YAlO3 (Pnma): calculated and measured properties

### Lattice thermal conductivity at 300 K
| source | value | notes |
|---|---|---|
| Boltzmann equation in PET-MAD, on a structure that the potential relaxed and DFT didn't, by the Boltzmann equation in a learned potential | 9.64 W/(m K) | calculated |
| lab | 11 W/(m K) | thermal conductivity, orthorhombic, single crystal, 300 K, undoped |

### Formation energy
| source | value | notes |
|---|---|---|
| a learned potential, on a structure that the potential relaxed and DFT didn't, by a learned potential, on a structure that it relaxed and DFT didn't | -3.663 eV/atom | calculated |
| lab | -1813.4 kJ/mol, or -3.7589 eV/atom | formation enthalpy, perovskite, 298 K |